Simulation summary

With HSE06@PBE, we obtain for a 2D sheet of orthorhombic GaSBr (Pmmn) (1 layer thick) an electron affinity of 4.69 eV. Calculations on the (11-20) surface of rhombohedral magnesium peroxide (R-3m) (film 6.3 angstroms in thickness) with PBEsol yield an electron affinity of 2.38 eV. Calculations on the (11-20) surface of Mg3SSe2 (P3m1) (6.2 Å film) with PBE0@PBE yield an electron affinity of 2.60 eV. With PBE+D3(BJ), we obtain for a 2D sheet of trigonal HfSSe (P3m1) (5-layer slab) an electron affinity of 5.13 eV. Calculations on a 2D sheet of 6R-lead iodide (2-layer slab) with HSE06@PBE yield an electron affinity of 3.58 eV. With PBEsol, we obtain for the (110) surface of orthorhombic PtSnTe4 (Imma) (film 11.4 angstroms in thickness) an electron affinity of 4.79 eV. When HfO2 (phase not stated) is measured, the electron affinity is 2.7 eV. With r2SCAN, we obtain for the (100) surface of HfO2 (C2/m) (12.6 Å film) an electron affinity of 1.85 eV. With LDA, we obtain for the (11-20) surface of rhombohedral ordered In0.5Al0.5Sb (R3m) (film 11.4 angstroms in thickness) an electron affinity of 4.32 eV. With PBE, we obtain for the (11-20) surface of AlBN2 (P3m1) (8.6 Å film) an electron affinity of 2.43 eV. With HSE06+D3(BJ)-ATM, we obtain for the (11-20) surface of In4GaP5 (R3m) (6.1 Å film) an electron affinity of 4.40 eV. Calculations on the (100) surface of monoclinic AlGaO3 (film 11.8 angstroms in thickness) with LDA yield an electron affinity of 4.26 eV. Calculations on the (110) surface of tetragonal SnPbTe2 (P4/mmm) (film 6.4 angstroms in thickness) with HSE06 yield an electron affinity of 3.22 eV.